* BSG dielectric containing four boron atoms per 15 silicon atoms (represented by Si30B8O72), reaction B-O + H2 → B-H + H-O of one molecule with one B-O bond, single reactive B–O bond (1.37 Å, chosen for low TS energy), attacked B coordinated to 3 O, leaving O coordinated to 1 B and 1 Si, making 124° with the bond, molecule sitting beside it before reacting: r2SCAN+rVV10 (remark: the glass is a bond-switching model) leaving-group distance d(B–O_lg) at the attacked B 1.37 Å, distance from the molecule-derived attacking H to the attacked B site 2.72 Å, internuclear distance r between the attacking and transferred H atoms of the molecule 0.75 Å, O(leaving)–H(transferred) distance 2.73 Å